We ran GFN1-xTB (tight binding) on Se substituting for S (site 1 of 2) in Nb2S in C2/m (1 in 12) and found that its DOS within ~0.4 eV of EF is 1.609 states/eV per atom. We ran PBEsol on the (11-20) surface of InAuSb2 in P3m1 (4.3 Å film) and found that its WF is 4.86 eV. We ran HSE06 on Ir₃InB in Pm3̄m, cubic and found that its DOS within ~0.4 eV of EF is 0.319 states/eV per atom. We ran r2SCAN+D3(BJ) on Cd substituting for In in Zr2InAl in I-4m2 (20% Cd) and found that its DOS within ~0.4 eV of EF is 0.631 states/eV per atom. When the (010) face of double perovskite La₂ZnPtO₆ (d_slab = 8.6 Å) is calculated with r2SCAN, the surface energy is 1.49 J/m^2. We ran optB88-vdW on a (10-10) film of HfAgZn (thickness ≈ 13 Å, indices referred to the ordered cell, Au substituted for the outermost Ag) and found that its DOS within ~0.2 eV of EF is 0.643 states/eV per atom. We ran PBEsol+DMFT on a sheet of RhNi₃Se₈ in P3̄m1, trigonal (2-layer) and found that its largest long-lived d-shell local moment in the paramagnetic state is 0.034 Bohr magnetons, its maximum instantaneous local moment of a d shell is 1.202 Bohr magnetons and its QP mass enhancement is 1.057. We ran PBEsol on Si substituting for Al in Ti4Al3 in Cmmm (1 in 12) and found that its DOS within ~0.4 eV of EF is 0.666 states/eV per atom. When a neutral chromium vacancy in Cr₂RhN in P6̄m2, hexagonal (36-atom simulation cell) is calculated with r2SCAN, the DOS within ~0.4 eV of EF is 0.923 states/eV per atom. We ran r2SCAN on a neutral bromine vacancy in SnClBr in Pnma, orthorhombic (24-atom simulation cell) and found that its total magnetic moment per cell is 1 Bohr magnetons and its maximum atom-resolved spin moment is 0.142 Bohr magnetons. When a neutral tantalum vacancy (next to 1 Al, 12 Cr and 3 Ta) in Ta₃VCr₇Al in P3m1, trigonal (36-atom host supercell, chemical potentials taken from the elemental phases) is calculated with PET-OMat-S (machine-learned potential), the formation enthalpy is 4.74 eV. We ran PBEsol on zirconium at the gadolinium position in hexagonal Gd₂O₃ in P3̄m1, trigonal (1 of 12 replaced) and found that its lattice parameter along the a axis is 3.688 Å, its lattice parameter c is 5.822 Å, its mean distance between the dopant and its 7 nearest neighbours is 2.222 Å and its per-atom volume change ΔV/V0 is -0.999 %. We ran mTASK on a neutral Al vacancy (12-fold site) in ScV4Al8 in I4/mmm (26-atom cell) and found that its DOS within ~0.4 eV of EF is 0.569 states/eV per atom. When the (112̄0) face of Ni₃C in P6₃22, hexagonal (d_slab = 6.8 Å) is calculated with HSE06 (remark: doubtful: it includes the strain energy of another functional's geometry), the surface energy is 2.30 J/m^2. We ran PBEsol on ZrNiZn₃ in P2₁/m, monoclinic and found that its mean atomic volume is 14.6 Å³/atom. We ran r2SCAN on the (100) face of BaVN₃ in Cmcm, orthorhombic (d_slab = 8.5 Å) (remark: doubtful: the cells may differ in a second way, such as a distortion that only some of them made, so their differences needn't come from the stated change) and found that its WF is 3.71 eV. When the (100) face of MgTe in P4₂/mnm, tetragonal (d_slab = 7.8 Å) is calculated with r2SCAN, the surface energy is 0.10 J/m^2. We ran HSE06 on tantalum at the germanium position in LiNbO3-type ZnGeO₃ (1 of 8 replaced) and found that its energy of substitution is -2.37 eV. We ran r2SCAN on the (101̄0) face of Fe₃Pt in P6₃/mmc, hexagonal (d_slab = 11.2 Å) and found that its DOS within ~0.2 eV of EF is 0.776 states/eV per atom, its DOS spin polarization near EF is -64.62 % and its maximum atom-resolved spin moment is 3.241 Bohr magnetons. When the (11-20) surface of V4ZnC2S in P-6m2 (6.0 Å film) is calculated with r2SCAN, the mean NN distance is 2.066 Å, the slab thickness between the outermost nuclei is 5.703 Å and the shortest nearest-neighbor distance is 1.908 Å. We ran r2SCAN on the (112̄0) face of ScMoO₂ in R3̄m, rhombohedral (d_slab = 6.0 Å) and found that its E_vac − E_CBM is 1.75 eV. When the (100) face of Ti₂Se in C2/m, monoclinic (d_slab = 20.6 Å) is calculated with HSE06, the DOS within ~0.2 eV of EF is 0.464 states/eV per atom. We ran TM on a neutral molybdenum-on-sulfur antisite (site 3 of 5) in Mo₃S₅Se in P3m1, trigonal (36-atom simulation cell) and found that its theoretical occupied-unoccupied gap is 0.000 eV. When VPdAu in I4mm, tetragonal is calculated with MACE-MPA-0 (machine-learned potential) (remark: without LO-TO splitting), the ω_max(Γ) is 204 1/cm.